First-principles data

Within GGA-PBEsol, a (110)-oriented surface of TiVSi4 (titanium vanadium silicide) (F222) (4.0 Å thick) is found to have an E_vac − EF of 4.03 eV.